First-principles data

- KScZr2O6 (#38): GGA-PBEsol direction-averaged hole mass mh (harmonic mean) 1.784 m₀
- Pt4SiGe3 (#6), (010) plane strained biaxially by +1%, remaining dimensions unchanged: GGA-PBEsol ⟨dNN⟩ 2.473 Å, shortest bond length from Si to its first coordination sphere 2.405 Å, longest center-to-vertex distance in the Si coordination polyhedron 2.635 Å
- ZrNbSi4 (#38): BLYP (remark: doubtful: it includes the strain energy of another functional's geometry) ΔHf -0.22 eV per atom
- Sr2Mn2O5 (Pbam), +1.5% biaxial strain in the (010) plane: r2SCAN meta-GGA (remark: not the ground state) longest center-to-vertex distance in the O coordination polyhedron 2.030 Å, (010) out-of-plane strain -1.294 %
- MgSc2C2 (#187): AM05 volume per atom 15.4 Å^3/atom
- MoPt2Se6 (#164): rev-vdW-DF2 mass density 8.416 g/cc, ⟨dNN⟩ 2.542 Å, a 3.656 Å, cell length c 16.36 Å, avg. NN distance at the Mo site (6 neighbors) 2.604 Å
- Al6Te3SeS2, sheet: HSE06@PBE calculated minimum direct band gap 2.440 eV
- VS2 (vanadium(IV) sulfide) (#164), keeping the HfS2 lattice: LDA (VWN) density of states at the Fermi energy 0.692 states/eV per atom, ⟨vF⟩ 1.319 10⁵ m/s, spin polarization near EF 85.35 %, maximum spin magnetic moment on a single atom 1.091 μ_B